First-principles data

Ti₂Ni₂GeSi [P4mm] was studied in r²SCAN-L, where its cell volume per atom equals 14 Å³/atom.
InGa₄As₂N₂Sb [Cm] was studied in HSE12 (remark: doubtful: it includes the strain energy of another functional's geometry), where its E_mix (ref. InGa₄As₄Sb and InGa₄N₄Sb, both Cm) equals 81.50 meV per atom.
Mg₂HgZnS₄ [R3m] was studied in PET-MAD-S 1.6 (machine-learned potential), where its Hill shear modulus equals 20.18 GPa, its polycrystalline Young's modulus (Hill) equals 54.48 GPa, its C11 equals 92.12 GPa, its C12 equals 45.88 GPa, its C13 equals 40.90 GPa and its C33 equals 105.0 GPa.
hexagonal lanthanum sesquioxide [P-3m1] (+3.6% shear, axes [0001] and [11-20]) was studied in PBEsol, where its energy relative to the unstrained structure equals 4.178 meV per atom and its σ_shear equals 2.333 GPa.
SrH₂S₂ [P-3m1] was studied in LDA, where its cell volume per atom equals 20 Å³/atom.
KCuSe [P-6m2] was studied in vdW-DF, where its enthalpy of formation equals -0.8 eV atom⁻¹.
beta-zirconium monosilicide [Cmcm] was studied in PBEsol (remark: doubtful), where its average Fermi velocity equals 4.902 10⁵ m/s.
Within PBEsol, SrTl [Pm-3m] (on the lattice of SrCd) is found to have a mean nearest-neighbour distance of 3.442 Å and an average distance from the Tl site to its 8 nearest neighbors of 3.442 Å.